O interstitial near the SiO2/Si3N4 interface, z = 0.5 Å into a-SiO2 (z = 0 at interface 2), nearest bonded atoms 2 Si at q = +2 and 2 Si at q = -2 by r2SCAN (remark: one site in one model; includes a wider rearrangement of the stack; the same calculation in HSE06 missed its lab check) => transition level above valence band of amorphous Si3N4 (+1/0) 0.60 eV